Computed values

Crystal; Symmetry; Case; Functional; Remark; Result
La₅AgSn₂; I4/mmm, #139; neutral La-on-Sn antisite (LaSn), 32-site supercell, all Δμ = 0 relative to the elemental phases; HSE06; doubtful: it includes the strain energy of another functional's geometry; E_f 2.71 eV
Pb2CdSeTe2; P3m1; P substituting for Te (next to 6 Pb), 1 in 8; optPBE-vdW; -; "calculated largest spacing between adjacent energy levels near the Fermi level 0.309 eV; calculated occupied-unoccupied gap 0.000 eV"
TiTa₂NbC₄; P4mm, #99; Sc atom occupying a Ta lattice site (ScTa) (site 1 of 2), 1 out of 8; r2SCAN+SOC; doubtful: it includes the strain energy of another functional's geometry; energy of substitution -0.73 eV
SrVCoP₂; I4̄m2, #119; -; PBEsol; -; mean atomic volume 17.0 Å3/atom
(101̄0)-oriented Zr₃Pt₂AuAl₃ surface; P6̄2m, #189; slab thickness = 5.9 Å; HSE12s; -; electronic density of states near the Fermi level (within about 0.2 eV) 0.458 states/eV per atom
La2TaNbO8; P2; P substituting for O (site 1 of 4), 12.5% P; PBEsol+SOC; -; "total spin moment per cell 0.999 Bohr magnetons; largest on-site spin moment 0.272 Bohr magnetons; largest single-atom μ_orb (magnitude) 0.001 Bohr magnetons"
(112̄0)-oriented VSnO₂ surface; R3̄m, #166; slab thickness = 6.1 Å; HSE06; doubtful; work function 4.07 eV
Ag₅Al₇; Pm, #6; -; LDA; -; electronic density of states near the Fermi level (within about 0.4 eV) 0.322 states/eV per atom
Ca2LaBiO6; R-3; S substituting for O, 16.7% S; r2SCAN+rVV10; doubtful; calculated largest spacing between adjacent energy levels near the Fermi level 2.143 eV
Pt₃Ag₂; R3̄m, #166; neutral vacant Pt site (VPt) (next to 6 Ag and 6 Pt), 35-site supercell, μ_Pt at the Pt-rich limit; r2SCAN+D3(BJ)+SOC; doubtful: it includes the strain energy of another functional's geometry; E_f 1.94 eV
Rb₂SeBr₄; I4/mmm, #139; I atom occupying a Br lattice site (IBr), 1 out of 16; r2SCAN+D3(BJ)-ATM; -; energy of substitution 0.38 eV
Pt₈Au; I4/mmm, #139; Pd atom occupying a Pt lattice site (PdPt) (next to 1 Au and 11 Pt), 1 out of 24; LDA; doubtful: it includes the strain energy of another functional's geometry; energy of substitution -0.10 eV
(101̄0)-oriented TiIrPt surface; P6₃/mmc, #194; slab thickness = 11.3 Å; HSE03+SOC; -; electronic density of states near the Fermi level (within about 0.2 eV) 0.479 states/eV per atom
SnGeSTe; Pm, #6; neutral S-on-Te antisite (STe), 32-site supercell, all Δμ = 0 relative to the elemental phases; r2SCAN; doubtful: it includes the strain energy of another functional's geometry; E_f -0.62 eV
Cs₂ThBr₅I; I4mm, #107; neutral vacant Br site (VBr) (3-fold site), periodic cell with 36 atoms; HSE06; -; "average outward movement of the atoms coordinating the defect site -0.030 Å; displacement d_max of the most displaced host atom 0.962 Å"
Cd₅S₃Se₂; Immm, #71; neutral vacant S site (VS) (site 2 of 2), periodic cell with 30 atoms; PBEsol; -; electronic density of states near the Fermi level (within about 0.4 eV) 0.118 states/eV per atom
(100)-oriented BeZnGe₂As₄ surface; I4̄2m, #121; slab thickness = 5.5 Å; PET-MAD-S 1.6 (machine-learned potential); -; surface energy per unit area 0.99 J/m²
SnGe₁₃C₂; Cm, #8; neutral vacant C site (VC) (site 1 of 2), periodic cell with 48 atoms; PBEsol; -; electronic density of states near the Fermi level (within about 0.4 eV) 0.175 states/eV per atom
Hf₂TiGeO₈; P2/m, #10; neutral vacant O site (VO) (next to 2 Hf and 1 Ti), 24-site supercell, all Δμ = 0 relative to the elemental phases; r2SCAN; -; E_f 6.79 eV
Ta₂AlC MAX phase; P6₃/mmc, #194; Zn atom occupying an Al lattice site (ZnAl), 1 out of 8; PBEsol; -; electronic density of states near the Fermi level (within about 0.4 eV) 0.318 states/eV per atom
NbW4; C2/m; (110) surface, 8.5 Å film; r2SCAN; -; electronic density of states near the Fermi level (within about 0.2 eV) 0.745 states/eV per atom
Zr₂NiS₄; Cm, #8; -; r2SCAN; -; mean atomic volume 19.4 Å3/atom
MgP₄; P2₁/c, #14; -; SCAN+rVV10; -; median photon energy hν for optical transitions 4.924 eV
TiRh5Zn2; I4/mmm; neutral Rh vacancy (next to 8 Rh and 4 Ti), 32-atom cell; r2SCAN; -; "average outward movement of the atoms coordinating the defect site -0.048 Å; displacement d_max of the most displaced host atom 0.104 Å"